Computed values

[r²SCANh] Sr20Au7GaO32 (I-42m, No. 121): formation energy = -2.23 eV/atom
[r2SCAN] Sr9Ca17CdO27 (R3m, No. 160): formation energy = -3.04 eV/atom
[r2SCAN] Ca(N3)2 (Fddd, No. 70): formation energy = -0.20 eV/atom [measured: formation enthalpy = 3.5 kcal/mol (298 K)]
[HSE06+D3] Pb2TeO5 (C2/c, No. 15): formation energy = -1.14 eV/atom
[r2SCAN] chalcopyrite AgAlSe2: formation energy = -0.74 eV/atom
[r2SCAN] TiNb7Si8O32 (I-42m, No. 121): formation energy = -2.84 eV/atom
[r²SCAN+rVV10] Cu2ZnGeTeSe3 (Cm, No. 8): formation energy = -0.35 eV/atom
[r²SCAN+rVV10] Sr6In2O (Fm-3m): formation energy = -0.93 eV/atom
[B3LYP] GaAl26P27 (F-43m, No. 216): formation energy = -0.94 eV/atom
[r2SCAN] Ti2Zn5Ge (Pbam, No. 55): formation energy = -0.33 eV/atom
[r²SCANh] NaCuSe (P4/nmm, No. 129): formation energy = -0.78 eV/atom
[r2SCAN] Sc2ZrN3 (C2/m, No. 12): formation energy = -2.14 eV/atom
[r²SCAN+rVV10] Ag6HfF12 (R-3, No. 148): formation energy = -1.99 eV/atom
[r²SCAN+rVV10] Sb(N3)3 (P-1, No. 2): formation energy = 0.56 eV/atom
[r²SCAN+rVV10] InHf3N2 (P6_3/mmc, No. 194): formation energy = -1.44 eV/atom
[vdW-DF3-opt2] chalcopyrite MgSnAs2 (I-42d): formation energy = -0.32 eV/atom